Calculated properties

## substitutional Ga on Si site 1 (3 Ge and 1 Si neighbors) in layer 2 of the a-Ti0.50(Si,Ge)0.50/Si0.5Ge0.5 interface (sample 4)
DFT (r2SCAN) results
V_doped − V_undoped: 1.25 Å³
energy change remaining after removal of the dopant: 0.00036 eV
unrecovered volume change after removing the dopant (magnitude): 0.30 Å³

## a-Ti0.50Si0.50/Si (contact sample 3, dopant: As_Si, plane 4, site 1, NN: 4 Si)
DFT (r2SCAN) results
V_doped − V_undoped: 5.42 Å³
energy change remaining after removal of the dopant: 0.0018 eV
unrecovered volume change after removing the dopant (magnitude): 0.081 Å³